compound  space group  system  method  remark  result
Ba2Ni3  P-3m1  -  rev-vdW-DF2  -  density 5.51 g/cm³; energy above competing phases -19 meV/atom; states at Fermi level 0.92 per eV per atom
V4As3  C2/m  -  r2SCAN meta-GGA  -  calculated band gap 0.00 eV
Zn15PbGe16As8P24  P1  -  r2SCANh  -  calculated band gap with spin-orbit coupling 1.04 eV; density 4.61 g/cm³; energy above competing phases 36 meV/atom
SrNiAl4  Pmma  -  r2SCAN meta-GGA  -  density 3.70 g/cm³; energy above competing phases 15 meV/atom; cohesive energy 3.89 eV/atom; states at Fermi level 0.27 per eV per atom
HgSbAs  P3m1  -  r2SCAN+rVV10  -  bulk modulus 34 GPa
Hf5TaC4  C2/m  -  r2SCAN meta-GGA  -  mean energy of a set of vacancies 2.66 eV
Zr3Ga2  P4/mbm  (110) facet  r2SCAN meta-GGA  -  surface energy 2.03 J/m2
Ca4ZrTi3Si4O20  P-1  -  HSE06 hybrid DFT  -  calculated band gap 4.85 eV
Ti2VMo2  R-3m  (10-14) surface  r2SCAN meta-GGA  -  surface energy 2.45 J/m2
ScAl3N4  Cm  neutral Al vacancy, Al-rich  r2SCAN meta-GGA  -  formation energy 9.01 eV
Au3In20MoSe32  Cm  -  r2SCAN+rVV10  -  net magnetic moment 0.00 μB/atom
Co3P  I-4  (110) surface  the study of adsorption in BEEF-vdW (on RPBE's structures)  -  spread of the adsorption energy of O over BEEF-vdW's ensemble 0.17 eV
Sm3AuO6  P-1  -  r2SCANh  4f levels left out  calculated band gap 3.19 eV
Fe5Ga2Al  I4/mmm  -  r2SCAN meta-GGA  -  formation energy -0.07 eV/atom
D023 hafnium trialuminide  -  (114) facet  r2SCAN meta-GGA  -  adsorption energy of whole CH4 in r2SCAN -0.18 eV
filled skutterudite LaRu4As12  -  -  r2SCAN meta-GGA  -  net magnetic moment 0.00 μB/atom